First-principles data

We ran r2SCAN on a Zn atom (bonded to 5 O at 1.95 to 2.38 Å) in amorphous InGaZnO4 (cooled at 3 K/ps) (defect-free, quenched sample 2) (remark: such values missed their lab check; a learned potential made the glass) and found that its C_Q (e²qQ/h) of ⁶⁷Zn is -26.0 MHz and its EFG asymmetry parameter η is 0.32.